DFT results

Formula	Symmetry	System	Theory	Remark	Result
V<sub>3</sub>Ni<sub>2</sub>	I4/mmm	(101) surface, film thickness 9.9 Å	GGA-PBEsol	-	average DOS within approximately ±0.2 eV of the Fermi level 1.231 states/eV per atom
Cu<sub>6</sub>Se<sub>3</sub>SCl<sub>4</sub>	R3	-	r²SCAN	-	V/N 22 Å³ per atom
Mg<sub>3</sub>Y<sub>2</sub>Sc	P4/mmm	(110) surface, film thickness 7.8 Å	HSE	doubtful: it includes the strain energy of another functional's geometry	surface energy per unit area 1.0 J m⁻²
La<sub>3</sub>Co<sub>2</sub>Ni<sub>4</sub>	C2/m	(010) surface, film thickness 4.0 Å	r²SCAN	-	mean nearest-neighbor separation 2.398 Å; distance between the top and bottom atomic planes of the slab 2.482 Å; minimum distance between any two atoms 2.234 Å
V<sub>2</sub>AlN	P6<sub>3</sub>/mmc	-	AM05	-	average DOS within approximately ±0.2 eV of the Fermi level 0.665 states/eV per atom
Zr<sub>5</sub>SnGe<sub>2</sub>	Fmmm	substitutional Al impurity at the Ge site, 1 out of 8	DFT-LDA	doubtful: it includes the strain energy of another functional's geometry	substitution energy 1.2 eV
LaAuGa<sub>2</sub>Al<sub>4</sub>	P4/mmm	substitutional Hg impurity at the Ga site, 1 out of 8	WC	-	average DOS within approximately ±0.4 eV of the Fermi level 0.260 states/eV per atom
Cu<sub>4</sub>Zn<sub>2</sub>Sn<sub>2</sub>SeS<sub>7</sub>	Cm	middle impurity pair	MS0	doubtful	calculated largest spacing between adjacent energy levels near the Fermi level 0.467 eV
Ti<sub>3</sub>Fe<sub>2</sub>Al	P4/mmm	(101) surface, film thickness 11.1 Å	MS0	-	electron work function 3.7 eV
SrAuAg	Pnma	(110) surface, film thickness 7.9 Å	HSE	doubtful: it includes the strain energy of another functional's geometry	surface energy per unit area 0.7 J m⁻²
InGa<sub>4</sub>P<sub>5</sub>	I-4m2	(100) surface, film thickness 5.9 Å	GGA-PBEsol	-	E<sub>vac</sub> − E<sub>CBM</sub> 5.0 eV
MgLa<sub>2</sub>Co<sub>2</sub>	C2/m	-	r²SCAN	-	V/N 22 Å³ per atom
face-centered cubic nickel	-	(110) surface, film thickness 4.9 Å	r²SCAN	-	average DOS within approximately ±0.2 eV of the Fermi level 1.002 states/eV per atom; spin polarization around the Fermi energy -66.71 %; largest on-site spin moment 0.879 μ_B
Ga<sub>8</sub>As<sub>3</sub>Sb<sub>5</sub>	Amm2	-	r²SCAN	-	lattice parameter along the a axis 4.222 Å; b-axis length 8.444 Å; lattice constant c 23.75 Å
Rb<sub>2</sub>Li<sub>2</sub>ThO<sub>4</sub>	C2/m	substitutional Ta impurity at the Th site, 25% Ta substitution	DFT-LDA	doubtful: the moment doesn't fit the electron count, so bands are partly filled on this k-mesh	total spin moment m<sub>s</sub> of the cell 0.782 μ_B; largest on-site spin moment 0.172 μ_B
Tl<sub>2</sub>ReCl<sub>6</sub>	Fm-3m	(111) surface, film thickness 11.2 Å	GGA-PBEsol	not the ground state	surface energy per unit area 0.1 J m⁻²